formula; space group; method; volume [Å³ per atom]
YAgMgTe3; P21/m; r²SCAN+rVV10; 27.1